Simulation summary

3-atom manganese cluster on the (111) surface of copper, lowest flat-lying form by r²SCAN+rVV10 → shortest intracluster Mn–Mn distance 2.74 Å, distance to the nearest surface Cu atom 2.46 Å, net Bader charge of the cluster 1.26 e, m_s of the cluster (Hirshfeld, net) 4.6 Bohr magnetons, cluster–support adhesion energy, E_adh (gas-phase cluster fixed in the adsorbed geometry as reference, positive for binding) 6.51 eV
Au (space group No. 225), free-standing 0.99 nm diameter [111] nanowire, 31 atoms per repeat by PBEsol + non-self-consistent spin-orbit coupling on rescaled r²SCAN geometries → N(E_F) 0.462 states/(eV atom)
La3Ta2N6 (space group No. 139), r2SCAN structure by HSE06 + Boltzmann transport with a constant mean free path (remark: the same calculation in r2SCAN missed its lab check; so anisotropic that a polycrystal's value can lie far from the mean; numerically unsure, as it hardly conducts in one direction) → apparent Hall density at T = 295 K based on the magnitude of the average R_H 0.654 ×10²² cm⁻³
fluorite-type CoSi2 (space group No. 225), vacancy-mediated Pd diffusion on the Co sublattice, path: the lowest for long-range travel by PBEsol (remark: not checked against measurements) → ΔP_min, lowest principal value of the transition-state elastic dipole tensor less the orientational average of the ground-state one (P > 0 for expansion) -3.1 eV, ΔP_2 (ΔP_1 ≤ ΔP_2 ≤ ΔP_3), principal values of the saddle-point elastic dipole minus the orientation-averaged ground-state dipole, positive = expansive 2.8 eV, largest principal value of the saddle-point elastic dipole tensor relative to the orientationally averaged ground-state dipole tensor (positive for lattice expansion) 8.5 eV
ZrBr4 on hydroxylated α-cristobalite SiO2(101) with 4.9 Q3 silanols per nm², coverage 0.61 per nm², intact by HSE06-D3//r²SCAN+rVV10 (remark: the same calculation in r2SCAN+rVV10 missed its lab check) → binding energy to the surface (negative if bound) -1.25 eV
formation of B(CH2)(CH3)2 and H2 from B(CH3)3 and a free H atom via gas-phase abstraction by PW6B95-D3(BJ)//ωB97X-D3(BJ) (remark: the same calculation in ωB97M-V missed its lab check on activation energies) → 298 K activation enthalpy for the doublet channel measured from the separated-reactant asymptote 14.9 kJ/mol
Ru (space group No. 225), intrinsic stacking fault on (111), under 2% tensile biaxial strain in the plane by r2SCAN (remark: rough) → normal displacement across the fault (positive for expansion) -0.10 Å
conversion of cyclo[CH(SiI2)CHCHCHCH]* to cyclo[CH(SiI)CHCHCHCH]* + I* over IrSi(011) (Si-terminated, axes chosen so that b < a < c) by rev-vdW-DF2 → iodine-silicon distance in the activated complex (bond being broken) 3.13 Å, absolute value of the transition-state imaginary frequency, frozen slab 24 1/cm, net Bader charge of the adsorbate at the transition state -0.69 e, ZPE correction to E_a,fwd -0.01 eV
amorphous In-Zn oxide (In:Zn = 1:2), O atom (bonded to 3 In and 1 Zn; 1.74 Å from the defect) at interstitial H (charge -1; as a hydroxyl; nearest metals Zn at 2.4 Å, Zn at 2.5 Å, In at 2.6 Å, In at 2.6 Å and In at 2.8 Å) by LAK on r²SCAN geometries (remark: such values missed their lab check; a learned potential made the glass; it may ionize in a larger cell; metals trap two of the electrons, and in HSE06 such forms are almost never as stable as charge +1; includes a lasting rearrangement of the glass) → ¹⁷O quadrupolar coupling constant C_Q 2.48 MHz
m-HfO2, Br substitutional on O (BrO), on the O site with 3 Hf neighbours at a mean 2.08 Å, net spin 1 μB at charge +4 and 0 μB at charge +3 by HSE06 (remark: it has rearranged away from the named sites; one charge is never the lowest (negative U)) → configuration-coordinate difference ΔQ between the q = +4 and q = +3 equilibrium geometries 3.58 amu^½ Å, max. atomic displacement, +4/+3 0.19 Å
gaseous SeHMe by PBE0-D3(BJ) → permanent dipole moment 1.36 D, E_HOMO -6.49 eV, theoretical HOMO-LUMO separation 6.06 eV, zero-point vibrational correction 117.0 kJ/mol, standard entropy S° at 298 K 268 J/(mol K), strongest IR band position (harmonic) 2428 1/cm
InGaZnO4 in the amorphous state, In atom (with a share of the trapped electrons; neighbours O at 2.09, 2.21, 2.28 and 2.36 Å; nearest metal Zn at 2.52 Å; 2.92 Å from the defect) at interstitial H (charge -1; as a hydroxyl; nearest metals Zn at 2.6 Å, Ga at 2.7 Å, In at 2.7 Å, Zn at 2.8 Å and Ga at 2.8 Å) by r2SCAN (remark: a learned potential made the glass; metals trap two of the electrons, and in HSE06 such forms are almost never as stable as charge +1) → change in atomic-sphere s occupancy Δn_s (same atom, with the defect minus without) 0.16
N dangling bond (backed by three Ga) with added H near the interface of Al2O3 on GaN(0001), 1.3 Å into the GaN from interface 2, the N face, (000-1), of GaN against Al2O3 by HSE06 (remark: one site in one model; a lower structure may be missing; not checked against measurements) → binding energy (positive if bound) relative to interstitial H 5.1 Å into the GaN (Fermi level at the VBM of GaN) 1.79 eV, binding energy (positive if bound) relative to interstitial H 5.1 Å into the GaN (Fermi level at mid-gap of GaN) 3.27 eV, binding energy (positive if bound) relative to interstitial H 5.1 Å into the GaN (Fermi level at the CBM of GaN) 2.59 eV
Si(100)-(2×1) with H-Si-Si-H surface dimers (one H per dimer atom), reaction Hacac → C5H8O2* (in which the surface's Si-Si bond parts; Hacac = acetylacetone (enol)), 1.18 nm² cell by optB88-vdW//r²SCAN+rVV10 (remark: r2SCAN+rVV10 missed its lab check on barriers) → activation energy E_a referenced to the adsorbed state 1.43 eV, transition-state level, with the zero of energy at the separated reactants 0.91 eV
Zr4Al3 (space group No. 191), native Al interstitial (Al_i) by PBEsol + transition-state theory with r²SCAN vibrations (remark: the same calculation in r2SCAN missed its lab check on diffusion in compounds; a lower path may exist) → log10 of the defect diffusivity in the basal plane in cm²/s at 300 °C -4.6
SiMe2(NMe2)2 adsorbed on β-Si3N4(0001) with 6.0 F and 6.0 NH per nm², coverage 0.67 per nm², intact by RPBE-D3//r²SCAN+rVV10 (remark: not checked against measurements) → binding energy to the surface (negative if bound) -0.48 eV
amorphous SiBCN with 8% H (modelled as Si28B24N54C8H10), reaction Si-C + NH3 → Si-NH2 + H-C of one molecule with one Si-C bond, at one 1.81 Å bond picked as typical, with the attacked Si bonded to 2 N and 2 C, and the leaving C to 2 B and 2 Si at angles of 81°, 104° and 132° to the bond by rev-vdW-DF2 on r²SCAN+rVV10 geometries (remark: barely checked against measurements; the glass is a bond-switching model; other bonds change too; this glass's gap and easiest reactions may be those of defects; probably about 0.2 eV too low, to judge by coupled cluster on molecules; the attacked bond doesn't fully break) → TS energy (relative to the isolated molecule and bare glass) 3.12 eV, E_act with respect to the molecule's most favorable state next to the bond 3.82 eV
aqueous cleavage of the Si-O bond of Si(CH(CH3)2)(OH)2-OSiH3 (a cluster model of a low-k film or a silane's monolayer) by HF with H3O⁺, 3 further explicit waters, etchant at 1 mol/L, its parts already together, an alternative to the lowest path found, associative path by ωB97M-V/C-PCM//B3LYP-D4 (remark: this method missed its lab check) → ΔG‡ at 25 °C (maximum rise in G from the reactants or any prior minimum) 87.5 kJ/mol
a-InGaZnO (In:Ga:Zn = 1:3:2), Ga atom (neighbours O at 1.83, 1.85, 1.86 and 1.90 Å; nearest metal Zn at 2.90 Å; 4.49 Å from the defect) at an O vacancy (charge +1; the missing O was bonded to 2 In, 1 Ga and 1 Zn; nearest metals In at 2.1 Å, Zn at 2.2 Å, In at 2.4 Å, Ga at 3.0 Å and Zn at 3.1 Å) by HSE06 on r²SCAN geometries (remark: a learned potential made the glass; this form is never the stable one in HSE06) → local s spin magnetization inside the PAW sphere 0.005 electrons, atomic p spin population (PAW sphere) 0.004 electrons, spin-up minus spin-down d occupation in the atom's PAW sphere 0.001 electrons
hydroxyl-covered (0001) face of alpha-Al2O3 with 15.3 bridged OH groups/nm², band of the O-H stretch of hydrogen-bonded OH bonded to two Al (the higher in wavenumber of 2 such; one mode per cell) at the reacting site after the step O-H* + Hf(OMe)4 → O-Hf(OMe)3* + MeOH, 1.4 nm² cell by rev-vdW-DF2 (remark: such values missed their lab check in r2SCAN+rVV10; the product may have lower forms) → harmonic vibrational wavenumber ν̃ 3300 1/cm
Si dangling bond (backed by one Ge, one O and one Si) near the interface of HfO2/SiO2 on Si0.75Ge0.25(001) strained to Si, 0.6 Å into the Si0.75Ge0.25 from interface 1, the upper (001) face of Si0.75Ge0.25 against SiO2, Fermi level at the VBM of Si0.75Ge0.25, against H2 molecules by r2SCAN (remark: one site in one model; not checked against measurements) → defect formation energy from the H-passivated site, charge state +1 1.21 eV, defect formation energy from the H-passivated site, charge state 0 1.21 eV, defect formation energy from the H-passivated site, charge state -1 2.09 eV
a proton bound to O at the 180° domain wall on (010) in polar orthorhombic (Pca21) HfO2, with the tetragonal pattern reversed and the polar layers in register, which is locally Pbca, charge +1, defect at (0.25, 0.25, 0.25) of the non-polar parent's cell, 4-fold O site, one defect per 53 Å² of wall, wall moving with oxygen staying in its cation tetrahedron by LDA on r²SCAN+rVV10 geometries (remark: not checked against measurements) → domain-wall propagation barrier in the absence of the defect, at equal wall area 1.975 eV
5-layer stack of MoS2 in AbA BcB CbC BcB CbC stacking, sites lettered from the bottom, anions in capitals by optB86b-vdW (remark: not checked against measurements) → valence band edge E_v relative to the vacuum above the top surface -5.524 eV, E_C − E_vac,top -4.548 eV
electron-induced cleavage of a free HfF4(AsH3) molecule into neutral HfF4, the AsH3⁺ fragment ion and 2 outgoing electrons by r²SCAN-D4//ωB97X-D3(BJ) (remark: not checked against measurements) → thermochemical threshold E_th(0 K) 10.02 eV
amorphous In-Ga mixed oxide with a molar In-to-Ga ratio of 1:2, O atom (neighbours Ga at 1.91 Å (which has 4 O), Ga at 1.91 Å (4 O), Ga at 1.94 Å (5 O); 2.4 Å from the defect) at an O vacancy holding two H (charge +1; as two H on metals; the missing O was bonded to 1 In and 2 Ga; nearest metals Ga at 1.8 Å, In at 2.4 Å, In at 3.1 Å, Ga at 3.3 Å and Ga at 3.4 Å) by r2SCAN (remark: a learned potential made the glass; this form is never the stable one in HSE06) → A_iso(¹⁷O) -27.7 MHz, ¹⁷O hyperfine coupling A_xx (smallest-magnitude principal value) -21.0 MHz, ¹⁷O HFC tensor principal value of intermediate magnitude -21.3 MHz, ¹⁷O hyperfine tensor eigenvalue of greatest magnitude -40.8 MHz
C(CH3)(SiH)CHCHCHCH ring adsorbed on the silicon-terminated (210) face of HfSi (axes ordered b < c < a) by rev-vdW-DF2 → shortest Si_ads–Si_surf distance 2.33 Å, d_min(Si–Hf), adsorbate Si to surface Hf 2.62 Å, d_min(H–Hf), adsorbate H to surface Hf 2.17 Å, d_min(C–Hf), adsorbate C to surface Hf 2.80 Å, maximum C–C bond distance in the adsorbate 1.54 Å, intramolecular C–Si bond length of the adsorbed species 1.98 Å
ZrO2 (space group P42/nmc), Ni on Zr's site, in the growth that favours it most, with chemical potentials relative to the elements of -1.31 eV for Ni and -8.96 eV for Zr by r²SCAN with HSE06 band edges (remark: not checked against measurements) → E_f(q = +5, E_F = E_VBM) -4.28 eV, E_f(q = +4, E_F = E_VBM) -3.35 eV, E_f(q = +3, E_F = E_VBM) -1.59 eV, E_f(q = +2, E_F = E_VBM) -0.14 eV, E_f(q = +1, E_F = E_VBM) 1.72 eV, E_f(q = 0, E_F = E_VBM) 2.90 eV
gaseous GaMe3(PMe3), name: trimethyl(trimethylphosphine)gallium by binary-encounter-Bethe (BEB) theory on Hartree-Fock orbitals with an ωB97M-V threshold (remark: not checked against measurements) → σ_max (total electron-impact ionization) 24.6 Å², electron impact energy at maximum σ_ion 72 eV
amorphous Ta2O5 surface bearing 4.7 OH groups per nm², reaction O-H* + Ru(EtCp)2 → O-Ru(EtCp)* + EtCpH (Ru(EtCp)2 = bis(ethylcyclopentadienyl)ruthenium) at a full inhibitor layer of butylphosphonic acid (bound by BuPO3H2 + OH* → PC4H10O3* + H2O; 4.7 per nm²), less one molecule per cell,, 1.27 nm² cell, gas at 10 Pa by transition-state theory on HSE06-D3(BJ)//r²SCAN+rVV10 (remark: not checked against measurements; from a constrained structure, not a true saddle; one patch of a glass that a learned potential made; the reference layer relaxed to a lower form; the slab has a lower form; with estimated vibrations) → common logarithm of the forward reaction rate coefficient (per second, from the adsorbed state) at 250 °C -18.9
AbA/CaC/AbA/BcB-stacked 4-layer WS2, sites lettered from the bottom, anions in capitals by rev-vdW-DF2 with spin-orbit coupling (remark: not checked against measurements) → contribution of layer 1 from the bottom to the conduction band minimum 16 %, contribution of layer 2 from the bottom to the conduction band minimum 48 %, contribution of layer 3 from the bottom to the conduction band minimum 28 %, contribution of layer 4 from the bottom to the conduction band minimum 7 %
an extra Cu atom in amorphous GeSe, charge -1, Fermi level at mid-gap, mean over cells' lowest sites by DD-PBE0 on r²SCAN geometries (remark: not checked against measurements; a learned potential made the glass) → solution energy relative to a free Cu atom -3.30 eV
amorphous In-Ga-Zn oxide (In:Ga:Zn = 3:1:1), O atom (bonded to 2 In and 1 Ga; 3.12 Å from the defect) at interstitial H (charge -1; as a hydroxyl; nearest metals Ga at 2.5 Å, In at 2.7 Å, In at 3.0 Å, In at 3.0 Å and In at 3.3 Å) by r2SCAN (remark: not checked against measurements; a learned potential made the glass; it may ionize in a larger cell; metals trap two of the electrons, and in HSE06 such forms are almost never as stable as charge +1; includes a lasting rearrangement of the glass; without the cell's charged background, about 0.2 eV higher per unit of positive charge; with the core hole its sign may differ) → initial-state O 1s core-level shift (CLS) from the mean O binding energy in the defect-free film 0.00 eV, O 1s binding energy shift in the initial-state approximation, relative to the same atom without the defect 0.06 eV